[LDA (VWN)] PtRhCo4Ni2Al8 (I4/mmm) (remark: doubtful: it includes the strain energy of another functional's geometry): energy relative to the composition-weighted average of RhCo₂NiAl₄ and PtCo₂NiAl₄ in their P4/mmm forms = 0.910 meV atom⁻¹